Calculated properties

## Sc4PSe2S (space group P2/m)
r2SCAN meta-GGA results
elastic constant C44: 74.9 GPa
elastic constant C55: 73.9 GPa
elastic constant C66: 59.9 GPa
elastic constant C15: -21.8 GPa
elastic constant C25: 21.8 GPa
elastic constant C35: 0.0 GPa

## Y3VO5(OH)3 (space group P21/m)
r2SCAN+U results
elastic constant C11: 240 GPa
elastic constant C12: 38.6 GPa
elastic constant C13: 95.8 GPa
elastic constant C22: 204 GPa
elastic constant C23: 99.7 GPa
elastic constant C33: 211 GPa

## CaBi3Ru4O14 (space group C2)
r2SCAN meta-GGA results
elastic constant C11: 266 GPa
elastic constant C12: 85.0 GPa
elastic constant C13: 86.0 GPa
elastic constant C22: 271 GPa
elastic constant C23: 93.0 GPa
elastic constant C33: 284 GPa

## Si (space group P2221)
r2SCAN meta-GGA results
elastic constant C11: 158 GPa
elastic constant C12: 56.9 GPa
elastic constant C13: 57.9 GPa
elastic constant C22: 166 GPa
elastic constant C23: 54.4 GPa
elastic constant C33: 148 GPa

## CaPdBi2 (space group Cmcm)
r2SCAN+rVV10 results
elastic constant C11: 82.9 GPa
elastic constant C12: 51.5 GPa
elastic constant C13: 51.9 GPa
elastic constant C22: 107 GPa
elastic constant C23: 47.1 GPa
elastic constant C33: 102 GPa

## TiAsS4 (space group P2/m)
r2SCAN+rVV10 results
elastic constant C11: 159 GPa
elastic constant C12: 42.0 GPa
elastic constant C13: 13.2 GPa
elastic constant C22: 130 GPa
elastic constant C23: 8.4 GPa
elastic constant C33: 32.4 GPa

## Ca3Co4Ge4 (space group I-43m)
r2SCAN meta-GGA results
elastic constant C11: 156 GPa
elastic constant C12: 44.9 GPa
elastic constant C44: 42.9 GPa

## YCu2Si (space group Cmcm)
r2SCAN meta-GGA results
elastic constant C44: 15.1 GPa
elastic constant C55: 85.3 GPa
elastic constant C66: 44.4 GPa